* reaction MoH2Cp2(g) + 2 SiH4(g) → MoSi2(s) + 10/3 C2H2(g) + 10/3 CH4(g): ωB97M(2) with measured sublimation enthalpies and rev-vdW-DF2's formation energy of the solid (remark: the same calculation in ωB97M-V missed its lab check) reaction enthalpy at 298 K 1.04 eV
* reaction Ti(N(CH3)2)3Cp(g) + 4 SiH2I2(g) → TiSi2(s) + CpH(g) + 2 SiI4(g) + 3 CH3NCH2(g) + 5 H2(g): ωB97M(2) with measured sublimation enthalpies and rev-vdW-DF2's formation energy of the solid (remark: the same calculation in ωB97M-V missed its lab check) reaction enthalpy at 298 K 3.40 eV
* the reaction PtF6(g) + 3 SiH(CH3)3(g) → Pt(s) + 3 SiF(CH3)3(g) + 3 HF(g): CCSD(T) with measured sublimation enthalpies reaction enthalpy at 298 K -15.89 eV
* reaction 9/2 [Cu(iPr-amd)]2(g) + 9 [Al(CH3)2Cl]2(g) → Cu9Al4(s) + 9 Al(iPr-amd)Cl2(g) + 5 Al(CH3)3(g) + 21 CH3(g), iPr-amd: N,N'-diisopropylacetamidinate: ωB97M-V with measured sublimation enthalpies and rev-vdW-DF2's formation energy of the solid (remark: this method missed its lab check) reaction enthalpy at 298 K 27.80 eV
* reaction Mo(acac)3(g) + 15/16 Si2H6(g) → Mo(s) + 15/8 SiH3OC(CH3)(CHC(CH3)(O))(g) + 9/16 CH2CCHCCH(g) + 9/16 CH3CHO(g) + 27/16 HCHO(g), acac: acetylacetonate: ωB97M(2) with measured sublimation enthalpies (remark: the same calculation in ωB97M-V missed its lab check) reaction enthalpy at 298 K 4.00 eV
* the reaction Ru(C6H6)(chd)(g) + 6 Al(C2H5)3(g) → RuAl6(s) + 2 C6H6(g) + 9 C2H4(g) + 9 C2H6(g) + H2(g), chd: 1,3-cyclohexadiene: ωB97M-V with measured sublimation enthalpies and rev-vdW-DF2's formation energy of the solid (remark: this method missed its lab check) reaction enthalpy at 298 K -1.75 eV
* reaction Ir(acac)3(g) + 5/4 CH3OH(g) → Ir(s) + 4 CH3CHO(g) + 5/2 C2H4(g) + 13/4 CO(g), acac: acetylacetonate: ωB97M-V with measured sublimation enthalpies (remark: this method missed its lab check) reaction enthalpy at 298 K 4.53 eV
* reaction 1/2 [Cu(iPr-amd)]2(g) + 1/2 Al(CH3)3(g) → Cu(s) + 1/2 Al(iPr-amd)(CH3)2(g) + 1/2 HiPr-amd(g) + 1/4 C2H4(g), HiPr-amd: N,N'-diisopropylacetamidine, iPr-amd: N,N'-diisopropylacetamidinate: ωB97M-V with measured sublimation enthalpies (remark: this method missed its lab check) reaction enthalpy at 298 K -1.08 eV
* the reaction 2 NiCp2(g) + 3 Al(C2H5)3(g) → Ni2Al3(s) + 4 CpH(g) + 9 C2H4(g) + 5/2 H2(g): ωB97M-V with measured sublimation enthalpies and rev-vdW-DF2's formation energy of the solid (remark: this method missed its lab check) reaction enthalpy at 298 K 2.97 eV
* overall reaction WBr5(g) + (5/4) SiH4(g) → W(s) + (5/4) SiBr4(g) + (5/2) H2(g): CCSD(T) with measured sublimation enthalpies reaction enthalpy at 298 K -3.49 eV
* reaction NiCp(NO)(g) + 4 SiH3Cl(g) → NiSi2(s) + 1/3 CpH(g) + 2 SiCl2(g) + 2/3 C2H2(g) + HCN(g) + CO(g) + 19/3 H2(g): CCSD(T) with measured sublimation enthalpies and rev-vdW-DF2's formation energy of the solid reaction enthalpy at 298 K 2.05 eV
* reaction Co(Me-amd)2(g) + 7 CH3CH(CH3)OH(g) → Co(s) + 7 CH3C(CH3)O(g) + 2 N2(g) + 8 CH4(g), Me-amd: N,N'-dimethylacetamidinate: ωB97M(2) with measured sublimation enthalpies (remark: the same calculation in ωB97M-V missed its lab check) reaction enthalpy at 298 K -3.55 eV
* net deposition reaction 5 TiI4(gas) + 4 SiCl4(gas) + 18 H2(gas) = Ti5Si4(solid) + 16 HCl(gas) + 20 HI(gas): ωB97M-V with measured sublimation enthalpies and rev-vdW-DF2's formation energy of the solid (remark: this method missed its lab check) reaction enthalpy at 298 K 20.19 eV
* reaction 5 MoH2Cp2(g) + 3/2 Si2Cl6(g) + 29/2 H2(g) → Mo5Si3(s) + 5 CpH(g) + 25/2 C2H4(g) + 9 HCl(g): ωB97M(2) with measured sublimation enthalpies and rev-vdW-DF2's formation energy of the solid (remark: the same calculation in ωB97M-V missed its lab check) reaction enthalpy at 298 K 4.45 eV
* formation of Ti5Si3(s) + 23 CH3NCH2(g) + 20 SiH3I(g) + 16 H2(g) from 5 TiI4(g) + 23 SiH3N(CH3)2(g): ωB97M-V with measured sublimation enthalpies and rev-vdW-DF2's formation energy of the solid (remark: this method missed its lab check) reaction enthalpy at 298 K 28.64 eV
* reaction Ru(C6H6)(chd)(g) + Al(C2H5)3(g) → RuAl(s) + 2 C6H6(g) + 3 C2H4(g) + 5/2 H2(g), chd: 1,3-cyclohexadiene: ωB97M-V with measured sublimation enthalpies and rev-vdW-DF2's formation energy of the solid (remark: this method missed its lab check) reaction enthalpy at 298 K -0.15 eV
* reaction CoCp2(g) + 3 Al(C2H5)3(g) → CoAl(s) + 2 AlCp(g) + 6 C2H4(g) + 3 C2H6(g) + 3/2 H2(g): ωB97M(2) with measured sublimation enthalpies and rev-vdW-DF2's formation energy of the solid (remark: the same calculation in ωB97M-V missed its lab check) reaction enthalpy at 298 K 3.92 eV
* reaction Co(CO)3(NO)(g) + 2 SiH2Cl2(g) → CoSi2(s) + 3 CO(g) + NO(g) + 4 HCl(g): ωB97M(2) with measured sublimation enthalpies and rev-vdW-DF2's formation energy of the solid (remark: the same calculation in ωB97M-V missed its lab check) reaction enthalpy at 298 K 5.63 eV
* reaction 7/2 [AlH(CH3)2]2(g) + 1/3 [CuI]3(g) → CuAl2(s) + 4 Al(CH3)3(g) + Al(CH3)2I(g) + 7/2 H2(g): CCSD(T) with measured sublimation enthalpies and rev-vdW-DF2's formation energy of the solid reaction enthalpy at 298 K 1.08 eV
* reaction Ru(hfac)2(CO)2(g) + Si2H6(g) → Ru(s) + 2 SiH3OC(CF3)(CHC(CF3)(O))(g) + 2 CO(g), hfac: hexafluoroacetylacetonate: ωB97M-V with measured sublimation enthalpies (remark: this method missed its lab check) reaction enthalpy at 298 K -0.03 eV
* reaction 2 Ni(Me-amd)2(g) + SiH3CH3(g) → Ni2Si(s) + 4 CH3NC(CH3)NCH2(g) + 7/2 H2(g) + CH3(g), Me-amd: N,N'-dimethylacetamidinate: CCSD(T) with measured sublimation enthalpies and rev-vdW-DF2's formation energy of the solid reaction enthalpy at 298 K 3.87 eV
* reaction NiCp(NO)(g) + 3/2 chd(g) → Ni(s) + 3/2 C6H6(g) + CpH(g) + 1/2 N2(g) + H2O(g), chd: 1,3-cyclohexadiene: ωB97M(2) with measured sublimation enthalpies (remark: the same calculation in ωB97M-V missed its lab check) reaction enthalpy at 298 K -2.53 eV
* the reaction Ni(Me-amd)2(g) + 11 AlH(CH3)2(g) → NiAl3(s) + 2 Al(Me-amd)(CH3)2(g) + 6 Al(CH3)3(g) + 11/2 H2(g), Me-amd: N,N'-dimethylacetamidinate: CCSD(T) with measured sublimation enthalpies and rev-vdW-DF2's formation energy of the solid reaction enthalpy at 298 K -10.21 eV
* the reaction Rh(EtCp)(chd)(g) + 17/2 H2(g) → Rh(s) + C6H6(g) + 7 CH4(g), chd: 1,3-cyclohexadiene: ωB97M-V with measured sublimation enthalpies (remark: this method missed its lab check) reaction enthalpy at 298 K -7.20 eV